First-principles data

- reaction RhCp(CO)2* + H* → Rh(CO)2* + CpH* on Al/Rh-terminated RhAl(110): RPBE//rev-vdW-DF2 (remark: this method puts whole depositions too far uphill) Δ_rE for separately adsorbed species -0.27 eV